Simulation summary

Calculations on an O atom (bonded to 2 In and 2 Zn; 3.15 Å from the defect) at an O vacancy holding two H (charge +2; as one H on metal and a hydroxyl; the missing O was bonded to 1 In, 1 Ga and 1 Zn; nearest metals Zn at 1.9 Å, Ga at 2.0 Å, In at 2.5 Å, Ga at 2.7 Å and Ga at 3.1 Å) in InGaZnO4 in the amorphous phase with DFT-r2SCAN (remark: not checked against measurements; a learned potential made the glass; without the cell's charged background, about 0.2 eV higher per unit of positive charge; with the core hole its sign may differ) yield an initial-state O 1s binding energy relative to the average for oxygen in the defect-free film of 0.48 eV and an initial-state O 1s core-level binding energy shift relative to the same atom in the defect-free structure of -0.02 eV.